HfMoN [P4/nmm]
functional: PBEsol+DMFT at 600 K
magnetic-ion contribution to the states at the poorer edge of the DMFT gap (0 if there is no gap or a wide band sets it): 0.00 %